First-principles data

When the reaction O-H* + Si(NCO)4 → O-Si(NCO)3* + HNCO at a full inhibitor layer of (dimethylamino)trimethylsilane (bound by SiMe3(NMe2) + H* → SiC3H9* + C2H7N; 0.7 per nm²) on methylated a-SiO2 (SiOCH model) with 2.8 Si-CH3 and 1.4 OH per nm² (surface cell area 1.45 nm²) is calculated with r2SCAN+rVV10 (remark: one patch of a glass that a learned potential made; the slab may have a lower form), the Bader charge of the reacting O atom at the transition state is -1.58 e, the Bader charge of the reacting H atom at the transition state is 0.64 e, the Bader charge of the reacting Si atom at the transition state is 3.30 e and the Bader charge of the reacting N atom at the transition state is -1.60 e.